At the HSE06@PBE level, Tl3SeO4F [I4/mcm, no. 140] (uniaxially strained by +1.2% along [001]) shows a calculated VBM–CBM gap of 4.0 eV.